Simulation summary

Q: What does DFT (LDA) give for zb-GaN:Zn,Nb with Zn on 8.33% and Nb on 4.17% of cation sites (zero pressure, one Ga42Zn4Nb2N48 SQS) (remark: not checked against measurements)?
A: The lattice constant a is 4.479 Å.

Q: What does DFT-PBEsol give for Y-doped rutile TiO2 with 2 Y replacing Ti and 1 O vacancy per 8 formula units (lowest-energy configuration found, (001) film under 0% biaxial strain, space group Imm2, ideal rutile axes with a ≤ b) (remark: not checked against measurements)?
A: The lattice constant a is 4.757 Å, the lattice constant b is 4.757 Å, the lattice constant c is 3.126 Å, the volume per formula unit is 35.16 Å³ and the largest deviation of a cell angle from 90° is 6.3 degrees.